Relaxed structures from a DFT study of the reaction Cl* + H* → HCl(g) (recombinative desorption) at two top atoms that face each other across a trough (Ga-Cl and P-H) on otherwise clean GaP(110)

They can include metastable forms, forms that only their symmetry keeps from distorting, and reference structures, such as a clean host or a free molecule. Many lattices were held, and may come from another functional. Learned potentials proposed many of the starting structures, and made any amorphous part.

A slab (1 Cl, 30 Ga, 13 H and 30 P atoms), relaxed in r2SCAN+rVV10 with the first 24 atoms held:
74
Lattice="11.5332 0 0 0 10.8736 0 0 0 25" pbc="T T F"
H 1.922 3.625 6
H 5.767 3.625 6
H 9.611 3.625 6
H 1.922 9.062 6
H 5.767 9.062 6
H 9.611 9.062 6
H 0 0.534 6.114
H 3.844 0.534 6.114
H 7.689 0.534 6.114
H 0 5.97 6.114
H 3.844 5.97 6.114
H 7.689 5.97 6.114
P 0 1.359 7.282
P 3.844 1.359 7.282
P 7.689 1.359 7.282
Ga 1.922 2.718 7.282
Ga 5.767 2.718 7.282
Ga 9.611 2.718 7.282
P 0 6.796 7.282
P 3.844 6.796 7.282
P 7.689 6.796 7.282
Ga 1.922 8.155 7.282
Ga 5.767 8.155 7.282
Ga 9.611 8.155 7.282
P 1.923 4.01 9.223
P 5.768 4.004 9.223
P 9.609 4.014 9.219
Ga -0.001 5.367 9.177
Ga 3.85 5.362 9.161
Ga 7.685 5.369 9.178
P 9.611 9.447 9.218
P 1.92 9.453 9.212
P 5.769 9.454 9.214
Ga 3.844 10.814 9.182
Ga 7.693 10.815 9.182
Ga 11.529 10.814 9.18
P 3.848 1.276 11.127
P 7.693 1.283 11.122
P 11.527 1.289 11.119
Ga 1.924 2.643 11.126
Ga 5.772 2.648 11.136
Ga 9.605 2.659 11.126
P 3.845 6.723 11.094
P 7.691 6.704 11.133
P 11.527 6.703 11.13
Ga 1.909 8.072 11.095
Ga 5.78 8.079 11.102
Ga 9.607 8.08 11.116
Ga 3.878 5.3 12.979
P 1.918 9.486 12.99
P 5.779 9.489 13.007
P 9.6 9.474 13.028
Ga 7.689 0.009 13.138
P 1.922 4.004 13.078
P 5.778 3.962 13.075
P 9.605 4.016 13.077
Ga 0 5.368 13.111
Ga 7.665 5.362 13.116
Ga 11.518 10.841 13.098
Ga 3.85 10.86 13.139
Ga 1.744 7.822 14.547
Ga 1.939 2.222 14.598
Ga 9.575 2.248 14.606
Ga 9.611 7.749 14.561
Ga 5.967 7.817 14.561
P 3.851 6.822 14.857
Ga 5.731 2.5 14.958
P 3.844 1.095 15.176
P 7.658 1.139 15.182
P 11.52 1.119 15.158
P 7.739 6.556 15.208
P 11.504 6.564 15.197
H 3.87 5.93 15.954
Cl 5.592 3.915 16.666

A slab (1 Cl, 30 Ga, 13 H and 30 P atoms), relaxed in r2SCAN+rVV10 with the first 24 atoms held:
74
Lattice="11.5332 0 0 0 10.8736 0 0 0 25" pbc="T T F"
H 1.922 3.625 6
H 5.767 3.625 6
H 9.611 3.625 6
H 1.922 9.062 6
H 5.767 9.062 6
H 9.611 9.062 6
H 0 0.534 6.114
H 3.844 0.534 6.114
H 7.689 0.534 6.114
H 0 5.97 6.114
H 3.844 5.97 6.114
H 7.689 5.97 6.114
P 0 1.359 7.282
P 3.844 1.359 7.282
P 7.689 1.359 7.282
Ga 1.922 2.718 7.282
Ga 5.767 2.718 7.282
Ga 9.611 2.718 7.282
P 0 6.796 7.282
P 3.844 6.796 7.282
P 7.689 6.796 7.282
Ga 1.922 8.155 7.282
Ga 5.767 8.155 7.282
Ga 9.611 8.155 7.282
P 1.922 4.013 9.217
P 5.766 4.011 9.219
P 9.61 4.013 9.218
Ga 0 5.372 9.178
Ga 3.845 5.372 9.178
Ga 7.687 5.372 9.178
P 1.922 9.45 9.217
P 9.611 9.449 9.217
P 5.766 9.45 9.217
Ga -0.001 10.81 9.179
Ga 3.844 10.811 9.181
Ga 7.689 10.811 9.179
P 3.843 1.277 11.128
P 7.688 1.278 11.124
P 11.531 1.278 11.125
Ga 1.922 2.645 11.115
Ga 5.766 2.647 11.12
Ga 9.609 2.647 11.116
P 0 6.709 11.126
P 3.844 6.711 11.126
P 7.689 6.713 11.124
Ga 1.921 8.079 11.112
Ga 5.765 8.081 11.112
Ga 9.613 8.079 11.112
P 1.922 4.022 13.045
P 5.766 4.021 13.043
P 9.607 4.019 13.049
P 1.92 9.464 13.033
P 5.766 9.466 13.034
P 9.609 9.456 13.036
Ga 3.846 5.384 13.114
Ga 7.683 5.383 13.109
Ga 11.53 5.379 13.112
Ga 3.844 10.825 13.115
Ga 7.691 10.824 13.107
Ga 11.53 10.819 13.106
Ga 1.924 2.273 14.567
Ga 5.779 2.339 14.648
Ga 9.611 2.266 14.57
Ga 1.908 7.723 14.555
Ga 5.755 7.725 14.557
Ga 9.606 7.713 14.562
P 0.003 1.132 15.163
P 3.848 1.142 15.161
P 7.693 1.124 15.156
P 3.832 6.593 15.16
P 7.677 6.584 15.16
P 11.528 6.575 15.164
Cl 5.799 3.848 16.971
H 5.322 2.814 17.57
